First-principles data

H-terminated Si(110) (one H per surface Si atom), etch step (*Si)(*SiH)2SiH + HF(g) → (*Si)(*SiH)2SiF + H2(g) (HF replacing H), A_cell = 1.25 nm²; r2SCAN+rVV10; zero-point correction to the activation barrier (from the adsorbed state): -0.07 eV; zero-point correction to the transition-state energy (relative to the separated reactants): -0.03 eV; zero-point correction to the adsorption energy before reaction: 0.03 eV; zero-point correction to the reaction energy (from the separated reactants to the separated products): -0.12 eV